| Formula | Symmetry | System | Functional | Remark | Isotropic ⁷³Ge hyperfine coupling a [MHz] | Axial ⁷³Ge hyperfine coupling b (A∥ = a + 2b) [MHz] |
|---|---|---|---|---|---|---|
| α-quartz silica | - | germanium–nitrogen complex (Ge_Si–N_O), charge 0, spin 1/2, about C1 symmetry, nucleus: Ge with 3 O at 1.73 Å and 1 N at 1.80 Å, part of the defect, 1.8 Å from the atom with the most spin | DD-PBE0 on HSE06 geometries | the isotropic part lacks core polarization | 24.5 | -0.71 |
| zinc-blende SiGe | F-43m | N on Si's site, an ordered alloy, charge 0, spin 1/2, about Td symmetry, nucleus: Ge with 4 Si at 2.40 to 2.41 Å, 8.05 Å from the atom with the most spin, mean of 12 alike | PBEsol on HSE06 geometries | rough, as it's sensitive to the k-mesh; the isotropic part lacks core polarization | -5.13 | -0.09 |
| Si (silicon) | - | germanium–zinc complex (Ge_Si–Zn_Si), charge +1, spin 3/2, about C3v symmetry, nucleus: Ge with 3 Si at 2.39 Å and 1 Zn at 2.49 Å, part of the defect, 2.49 Å from the atom with the most spin | HSE06 | the ground state is unsure; probably depends on the cell's size; sensitive to the k-mesh; the isotropic part lacks core polarization | -6.86 | -4.82 |
| tetragonal germanium dioxide | - | substitutional nitrogen impurity at the oxygen site, charge +2, spin 1/2, about C1 symmetry, nucleus: Ge with 5 O at 1.76 to 2.18 Å and 1 N at 1.86 Å, 1.86 Å from the atom with the most spin | PBEsol on HSE06 geometries | this charge is never the stable one; the isotropic part lacks core polarization | 11.7 | 0.14 |
| sapphire (alumina) | - | germanium–vacancy complex (Ge_Al–V_Al), charge +1, spin 3/2, about C3 symmetry, nucleus: Ge with 6 O at 1.86 to 1.94 Å, part of the defect, 3.82 Å from the atom with the most spin | HSE06 | a state with opposed spins is lower; the ground state is unsure; the isotropic part lacks core polarization | 0.34 | -0.03 |
| diamond-cubic Ge | Fd-3m | vacancy of Ge next to a vacancy of Ge, at the measured lattice, charge -1, spin 1/2, about Cs symmetry, nucleus: Ge with 3 Ge at 2.48 to 2.50 Å, with the most spin, mean of 2 alike | r2SCAN on HSE06 geometries | this charge is never the stable one; may be spin-contaminated; the isotropic part lacks core polarization | -125 | -6.76 |
| Si2N2O (disilicon dinitride oxide) | Cmc2_1 | substitutional germanium impurity at the silicon site, charge -1, spin 1/2, about C1 symmetry, nucleus: Ge with 1 O at 1.89 Å and 3 N at 1.89 to 1.95 Å, part of the defect and with the most spin | PBEsol on HSE06 geometries | this charge is never the stable one; the isotropic part lacks core polarization | -737 | -8.69 |
| GaN (gallium nitride) | - | substitutional germanium impurity at the nitrogen site, charge +1, spin 1, about C3v symmetry, nucleus: Ge with 4 Ga at 2.26 to 2.35 Å, part of the defect and with the most spin | HSE06 | the isotropic part lacks core polarization | 14.2 | 14.2 |